Task: estimate the GGA-PBEsol result for the (100) BaAg2As2 surface in I4/mmm (4.5 Å film).
Answer: mean nearest-neighbour (NN) spacing 2.738 Å, z_max − z_min of the slab's atomic positions 2.116 Å and min. internuclear distance 2.568 Å

Task: estimate the GGA-PBE result for a (100) slab of Sr2CuO3 (distrontium copper trioxide) in Immm (5.3 Å film).
Answer: mean nearest-neighbour (NN) spacing 2.081 Å, z_max − z_min of the slab's atomic positions 3.743 Å and min. internuclear distance 1.957 Å

Task: estimate the GGA-PBE result for the (001) In2WO6 surface in P42/mnm (19.3 Å film).
Answer: mean nearest-neighbour (NN) spacing 1.981 Å, z_max − z_min of the slab's atomic positions 17.36 Å and min. internuclear distance 1.899 Å

Task: estimate the GGA-PBE result for the (10-11) Li2HfN2 surface in P-3m1 (7.5 Å film).
Answer: mean nearest-neighbour (NN) spacing 1.941 Å, z_max − z_min of the slab's atomic positions 8.822 Å and min. internuclear distance 1.834 Å

Q: What does GGA-PBEsol give for a (0001) slab of In2S3 (diindium trisulfide) in R-3c (11.7 Å film)?
A: The mean nearest-neighbour (NN) spacing is 2.556 Å, the z_max − z_min of the slab's atomic positions is 9.021 Å and the min. internuclear distance is 2.488 Å.

Q: What does GGA-PBE give for an isolated sheet of TaNbMo2S8?
A: The mean nearest-neighbour (NN) spacing is 2.434 Å, the vertical distance between the top and bottom atoms is 3.124 Å, the cell parameter a is 6.558 Å, the b is 11.36 Å, the avg. distance from Nb to its 6 NNs is 2.465 Å and the avg. distance from Ta to its 6 NNs is 2.461 Å.

Task: estimate the GGA-PBEsol result for the (100) Sc4InN5 surface in C2/m (4.6 Å film).
Answer: mean nearest-neighbour (NN) spacing 1.999 Å, z_max − z_min of the slab's atomic positions 3.231 Å and min. internuclear distance 1.963 Å

Q: What does GGA-PBEsol give for a (101) slab of BaCu2As2 (about 8 Å thick (on the ordered crystal's own axes), with Bi for the outermost As)?
A: The mean nearest-neighbour (NN) spacing is 2.617 Å, the vertical distance between the top and bottom atoms is 7.697 Å and the distance from a substituted site to the nearest host atom in the film is 2.623 Å.

Task: estimate the GGA-PBEsol result for the (001) pyrite-type nickel disulphide surface (11.0 Å film).
Answer: mean nearest-neighbour (NN) spacing 2.154 Å, z_max − z_min of the slab's atomic positions 9.626 Å and min. internuclear distance 2.081 Å

Task: estimate the GGA-PBE result for a (001) slab of HfO2 (hafnium(IV) oxide) in Pbca (10.2 Å film).
Answer: mean nearest-neighbour (NN) spacing 2.044 Å, z_max − z_min of the slab's atomic positions 9.360 Å and min. internuclear distance 1.964 Å

Q: What does GGA-PBEsol give for the (0001) MoSn2 surface in P6222 (7.4 Å film)?
A: The mean nearest-neighbour (NN) spacing is 2.794 Å, the z_max − z_min of the slab's atomic positions is 5.176 Å and the min. internuclear distance is 2.685 Å.

Q: What does GGA-PBE give for the (110) zinc-blende indium mononitride surface (3.6 Å film)?
A: The mean nearest-neighbour (NN) spacing is 2.073 Å, the z_max − z_min of the slab's atomic positions is 1.825 Å and the min. internuclear distance is 2.073 Å.

Task: estimate the PBE+D3(BJ) result for an isolated sheet of Sn2ZnO3 in P21/m (2 layers).
Answer: mean nearest-neighbour (NN) spacing 2.076 Å, vertical distance between the top and bottom atoms 7.448 Å and average spacing between adjacent layers 4.733 Å

Q: What does GGA-PBE give for the (100) SrPd2As2 surface in P4/nmm (9.0 Å film)?
A: The mean nearest-neighbour (NN) spacing is 2.655 Å, the z_max − z_min of the slab's atomic positions is 7.161 Å and the min. internuclear distance is 2.481 Å.

Q: What does PBE+D3(BJ) give for an isolated sheet of BiSbSeTe2 in P21/m (3 layers)?
A: The mean nearest-neighbour (NN) spacing is 2.899 Å, the vertical distance between the top and bottom atoms is 27.27 Å and the average spacing between adjacent layers is 9.863 Å.

Task: estimate the LDA result for the (11-20) Sn2Si3C2Ge3 surface in R3m (3.7 Å film).
Answer: mean nearest-neighbour (NN) spacing 2.093 Å, z_max − z_min of the slab's atomic positions 3.188 Å and min. internuclear distance 1.781 Å

Q: What does GGA-PBEsol give for the (11-20) WMoN surface in R3m (5.7 Å film)?
A: The mean nearest-neighbour (NN) spacing is 2.011 Å, the z_max − z_min of the slab's atomic positions is 4.408 Å and the min. internuclear distance is 1.954 Å.

Task: estimate the GGA-PBEsol result for the (10-11) surface of GeSb2Te4 in R-3m (7.3 Å film).
Answer: mean nearest-neighbour (NN) spacing 2.821 Å, z_max − z_min of the slab's atomic positions 7.391 Å and min. internuclear distance 2.714 Å

Q: What does GGA-PBEsol give for the (001) CoCu3 surface in C2/c (5.3 Å film)?
A: The mean nearest-neighbour (NN) spacing is 2.415 Å, the z_max − z_min of the slab's atomic positions is 3.517 Å and the min. internuclear distance is 2.305 Å.

Q: What does GGA-PBEsol give for the (110) LaZn2 surface in Imma (5.9 Å film)?
A: The mean nearest-neighbour (NN) spacing is 2.713 Å, the z_max − z_min of the slab's atomic positions is 5.001 Å and the min. internuclear distance is 2.560 Å.

Q: What does GGA-PBE give for the (100) surface of Ni2Cu5 in C2/m (11.9 Å film)?
A: The mean nearest-neighbour (NN) spacing is 2.483 Å, the z_max − z_min of the slab's atomic positions is 11.18 Å and the min. internuclear distance is 2.423 Å.

Task: estimate the rVV10 result for a sheet of CdCl2-type CoCl2 in R-3m (5 layers).
Answer: mean nearest-neighbour (NN) spacing 2.455 Å, vertical distance between the top and bottom atoms 25.46 Å and average spacing between adjacent layers 5.694 Å

Q: What does GGA-PBEsol give for the (10-10) surface of Cs3RbBr2I2 in R-3m (7.4 Å film)?
A: The mean nearest-neighbour (NN) spacing is 3.472 Å, the z_max − z_min of the slab's atomic positions is 8.679 Å and the min. internuclear distance is 3.269 Å.

Q: What does GGA-PBEsol give for the (100) CoCuO4 surface in Cmmm (6.0 Å film)?
A: The mean nearest-neighbour (NN) spacing is 1.804 Å, the z_max − z_min of the slab's atomic positions is 5.481 Å and the min. internuclear distance is 1.724 Å.